## α-Al2O3, Ge–La complex (Ge_{Al}–La_{Al}), charge 0, spin 1/2, about C1 symmetry, nucleus: O with 3 Al at 1.84 to 1.96 Å and 1 Ge at 1.94 Å, 1.94 Å from the atom with the most spin
HSE06 results
remark: this charge is never the stable one
integrated p spin density inside the atomic PAW sphere: 0.109 electrons